Calculated properties

## gas-phase reaction Si(NMe2)3(acac) → Si(NMe2)2(acac) + NMe2, acac: acetylacetonato
PBE0-D3(BJ) results
Si-L bond length in the reactant (L = leaving ligand, bound through N): 1.704 Å
total Wiberg-Mayer bond index to the leaving ligand: 0.84
relaxed force constant of the dissociating bond: 445 N/m
Q_Bader(L), L = leaving ligand, reactant geometry: -0.78 e
unrelaxed electronic dissociation energy: 424 kJ mol⁻¹

## gas-phase reaction SiCl4(NCMe) → SiCl4 + MeCN, NCMe: acetonitrile
PBE0-D3(BJ) results
remark: a ligand is only loosely held
Si-L bond length in the reactant (L = leaving ligand, bound through N): 3.934 Å
total Wiberg-Mayer bond index to the leaving ligand: 0.00
Q_Bader(L), L = leaving ligand, reactant geometry: 0.00 e
unrelaxed electronic dissociation energy: 13 kJ mol⁻¹